We ran hybrid DFT (HSE06) on Ga on As's site next to a vacancy of As in zinc-blende GaAs in F-43m (charge 0, spin 1/2, about C1 symmetry, nucleus: Ga with 3 As at 2.47 to 2.50 Å and 1 Ga at 2.58 Å, 2.58 Å from the atom with the most spin) (remark: the isotropic part lacks core polarization) and found that its principal ⁶⁹Ga hyperfine value (smallest in size) is 473 MHz, its principal ⁶⁹Ga hyperfine value (middle in size) is 479 MHz and its principal ⁶⁹Ga hyperfine value (largest in size) is 585 MHz.
We ran hybrid DFT (HSE06) on a vacancy–Mn defect pair (VN–MnGa) in wurtzite GaN in No. 186 (charge +1, spin 2, about Cs symmetry, nucleus: Ga with 4 N at 1.93 to 1.98 Å, 3.12 Å from the atom with the most spin, mean of 2 alike) (remark: the isotropic part lacks core polarization) and found that its principal ⁶⁹Ga hyperfine value (smallest in size) is 8.24 MHz, its principal ⁶⁹Ga hyperfine value (middle in size) is 8.44 MHz and its principal ⁶⁹Ga hyperfine value (largest in size) is 10.2 MHz.
We ran hybrid DFT (HSE06) on a Zn–Mg defect pair (ZnGa–MgGa) in monoclinic Ga<sub>2</sub>O<sub>3</sub> (charge 0, spin 1, on the Ga site with 4 O at a mean 1.84 Å and the Ga site with 6 O at a mean 2.00 Å, about C1 symmetry, nucleus: Ga with 4 O at 1.81 to 1.89 Å, 1.89 Å from the atom with the most spin) (remark: the ground state is unsure; the isotropic part lacks core polarization) and found that its principal ⁶⁹Ga hyperfine value (smallest in size) is -36.6 MHz, its principal ⁶⁹Ga hyperfine value (middle in size) is -37.6 MHz and its principal ⁶⁹Ga hyperfine value (largest in size) is -38.8 MHz.
We ran hybrid DFT (HSE06) on Si on Ga's site next to a vacancy of P in zinc-blende GaP in F-43m (charge -1, spin 1/2, about C1 symmetry, nucleus: Ga with 4 P at 2.35 to 2.37 Å, 4.0 Å from the atom with the most spin) (remark: a lower, rearranged state exists; the isotropic part lacks core polarization) and found that its principal ⁶⁹Ga hyperfine value (smallest in size) is 95.2 MHz, its principal ⁶⁹Ga hyperfine value (middle in size) is 97.0 MHz and its principal ⁶⁹Ga hyperfine value (largest in size) is 115 MHz.